Computed values

r2SCAN molecular dynamics run on fluorinated (1̄11) facet of m-HfO₂ carrying 18.3 F per nm², one impact of a neutral 75 eV Ar atom, incident along the normal, aimed at a point 0.1 Å from the highest atom, which is F, on a line that passes 0.08 Å from F 1.8 Å above the top and 0.69 Å from Hf at the top, slab at 0 K (remark: not checked against measurements; one trajectory, not a mean) finished: kinetic energy of the reflected Ar = 0.19 eV, share of its energy that the reflected Ar keeps = 0.3 %, kinetic energy of the F ejected from the front = 26.59 eV, exit angle of the F ejected from the front (from the normal) = 49 degrees, exit angle of the reflected Ar (from the normal) = 14 degrees, scattering angle of the reflected Ar (from its incident direction) = 166 degrees
r2SCAN molecular dynamics run on (100)-oriented Si₀.₅Ge₀.₅ (2×1 surface reconstruction, termination of 1 Cl/dimer atom), one impact of a neutral 15 eV Ar atom, incident along the normal, aimed at a point 0.1 Å from the highest atom, which is Cl, on a line that passes 0.10 Å from Cl 2.0 Å above the top and 0.75 Å from Ge at the top, slab at 0 K (remark: not checked against measurements; one trajectory, not a mean) finished: kinetic energy of the reflected Ar = 1.35 eV, share of its energy that the reflected Ar keeps = 9.0 %, exit angle of the reflected Ar (from the normal) = 22 degrees, scattering angle of the reflected Ar (from its incident direction) = 158 degrees
r2SCAN molecular dynamics run on (100) face of TiN with no adsorbed species, one impact of a neutral 35 eV Ar atom, incident along the normal, aimed at a point 0.1 Å from the highest atom, which is N, on a line that passes 0.10 Å from N at the top and 0.10 Å from Ti 2.2 Å below the top, slab at 0 K (remark: not checked against measurements; one trajectory, not a mean) finished: kinetic energy of the reflected Ar = 7.25 eV, share of its energy that the reflected Ar keeps = 20.7 %, exit angle of the reflected Ar (from the normal) = 12 degrees, scattering angle of the reflected Ar (from its incident direction) = 168 degrees
r2SCAN molecular dynamics run on clean Ge(100) (p(2×2), buckled dimers), one impact of a neutral 15 eV Ar atom, incident along the normal, aimed at a point 0.1 Å from the highest Ge atom, on a line that passes 0.10 Å from Ge at the top and 1.87 Å from Ge 1.6 Å below the top, slab at 0 K (remark: not checked against measurements; the slab is thin for this impact; one trajectory, not a mean) finished: kinetic energy of the reflected Ar = 0.96 eV, share of its energy that the reflected Ar keeps = 6.4 %, exit angle of the reflected Ar (from the normal) = 18 degrees, scattering angle of the reflected Ar (from its incident direction) = 162 degrees
r2SCAN molecular dynamics run on Si(100)-(2×1), with one Br on each dimer atom, one impact of a neutral 50 eV Ar atom, incident along the normal, aimed at a point 0.1 Å from the highest Si atom, on a line that passes 0.77 Å from Br 2.1 Å above the top and 0.10 Å from Si at the top, slab at 0 K (remark: not checked against measurements; one trajectory, not a mean) finished: kinetic energy of the reflected Ar = 3.69 eV, share of its energy that the reflected Ar keeps = 7.4 %, exit angle of the reflected Ar (from the normal) = 17 degrees, scattering angle of the reflected Ar (from its incident direction) = 163 degrees, kinetic energy of the SiBr ejected from the front = 2.89 eV, exit angle of the SiBr ejected from the front (from the normal) = 39 degrees